Calculated properties

We ran RPBE on Ru diffusion along the coincidence interface of Mo(110) with Ti-terminated TiN(111) (matched at 14:13 surface cells, rotated by 0.8°, TiN strained by 0.2% and -2.7%) (remark: the same calculation in r2SCAN missed its lab check; an idealized interface) and found that its energy of Ru in the substitutional position above its ground-state configuration there is 0.00 eV, its substitutional ruthenium–molybdenum vacancy pair energy relative to the most stable ruthenium state there is 2.33 eV and its energy penalty for Ru as an interstitial or interstitialcy relative to its most stable state there is 3.60 eV.
We ran r2SCAN on ruthenium diffusion along the Σ=5 (001) twist boundary of face-centred cubic Rh (remark: this method missed its lab check) and found that its energy of Ru in the substitutional position above its ground-state configuration there is 0.00 eV, its substitutional ruthenium–rhodium vacancy pair energy relative to the most stable ruthenium state there is 1.33 eV and its energy penalty for Ru as an interstitial or interstitialcy relative to its most stable state there is 1.70 eV.